First-principles data

With r2SCAN+rVV10, we obtain for MgBe3Te4 (space group P-43m) a direction-averaged hole mass m<sub>h</sub> (harmonic mean) of 0.348 mₑ and a BeTe–MgTe mixing energy (F-43m endmembers as reference) of 67.62 meV per atom.

With AM05, we obtain for Te<sub>P</sub> in BaAlP<sub>2</sub>O<sub>8</sub> (space group P-3m1, #164) (25% Te doping) a density of electronic states g(E) within roughly 0.4 eV on either side of the Fermi level of 0.392 states/eV per atom.

With HISS, we obtain for the (1 1 0) surface of Zr<sub>4</sub>FeGa (space group P4/mcc, #124) (t<sub>film</sub> = 9.1 Å) a work function Φ of 3.08 eV.

With LDA, we obtain for WTi<sub>2</sub>S<sub>6</sub> (space group P-31m, #162) (remark: doubtful) a formation enthalpy of -1.08 eV/atom.

With PBEsol, we obtain for Au<sub>Pd</sub> in SrPdF<sub>5</sub> (space group C2/c, #15) (25% Au doping) a calculated width of the largest electronic gap close to E<sub>F</sub> of 0.424 eV and a calculated highest occupied to lowest unoccupied eigenvalue gap of 0.000 eV.

With optB88-vdW, we obtain for the (1 0 0) surface of Y<sub>4</sub>SiGeS<sub>2</sub> (space group I-4m2, #119) (t<sub>film</sub> = 14.1 Å) a density of electronic states g(E) within roughly 0.2 eV on either side of the Fermi level of 0.214 states/eV per atom.

Calculations on a sheet of Sn<sub>2</sub>TeS<sub>6</sub> (space group P-31m, #162) (2 monolayers) with HSE12s yield an E<sub>vac</sub> − E<sub>CBM</sub> of 4.84 eV.

Calculations on Sb<sub>P</sub> in GaAl<sub>3</sub>PAs<sub>3</sub> (space group P3m1, #156) (substitution level 1/4) with r2SCAN yield an energy of substitution of 1.23 eV.

Calculations on the (1 1 0) surface of CrIr<sub>5</sub> (space group P4/mmm, #123) (t<sub>film</sub> = 7.6 Å) with r2SCAN yield a density of electronic states g(E) within roughly 0.2 eV on either side of the Fermi level of 1.218 states/eV per atom, a DOS spin polarization near E<sub>F</sub> of 10.05 % and a largest single-site spin moment (m<sub>max</sub>) of 3.295 Bohr magnetons.

With r2SCAN+SOC, we obtain for Pt<sub>7</sub>Ag<sub>4</sub> (space group C2/m, #12) (remark: doubtful: it includes the strain energy of another functional's geometry) a formation enthalpy of -0.02 eV/atom.

With r2SCAN, we obtain for the (0 0 1) surface of GeTe<sub>2</sub> (space group C2/c, #15) (t<sub>film</sub> = 17.2 Å) an E<sub>vac</sub> − E<sub>CBM</sub> of 4.91 eV.

Calculations on the (0 1 0) surface of Ca<sub>2</sub>PdCuAl<sub>4</sub> (space group Amm2, #38) (t<sub>film</sub> = 10.4 Å) with vdW-DF2 yield a work function Φ of 4.03 eV.

With HSEsol, we obtain for a sheet of As<sub>2</sub>SSe<sub>2</sub> (space group R-3m, #166) (2 monolayers) a calculated minimum direct band gap of 1.170 eV.

With PBEsol, we obtain for Mg<sub>i</sub><sup>×</sup> in Mg<sub>4</sub>Pd<sub>5</sub>Bi<sub>4</sub> (space group R3m, #160) (periodic cell with 52 atoms) a density of electronic states g(E) within roughly 0.4 eV on either side of the Fermi level of 0.336 states/eV per atom.

Calculations on Au<sub>Ru</sub> in YRuP (space group P-62m, #189) (substitution level 1/9) with HSE06 yield a density of electronic states g(E) within roughly 0.4 eV on either side of the Fermi level of 0.197 states/eV per atom.

Calculations on the (1 0 0) surface of ScCuOS (space group P4/nmm, #129) (t<sub>film</sub> = 7.2 Å) with r2SCAN+D3(BJ)-ATM (remark: doubtful: the cells may differ in a second way, such as a distortion that only some of them made, so their differences needn't come from the stated change) yield a specific surface energy of 1.01 J/m2.